Computed values

Within r2SCAN, Ag$_{3}$CdBi$_{8}$S$_{15}$ (space group P1, triclinic) (two dopants in close proximity) is found to have a minimum distance between the two cadmium atoms of 3.949 Å. Au8CdCu5Zn2 (space group Cm) (close pair) was studied in r2SCAN, where its minimum distance between the two cadmium atoms equals 3.478 Å. Within r²SCAN+D3(BJ), CdIn$_{7}$Se$_{8}$ (space group Pm, monoclinic) (middle pair) is found to have a minimum distance between the two cadmium atoms of 4.068 Å. Within r2SCAN, Sc$_{25}$Cd$_{2}$N$_{27}$ (space group R-3m, rhombohedral) (dopants far apart) is found to have a minimum distance between the two cadmium atoms of 5.532 Å.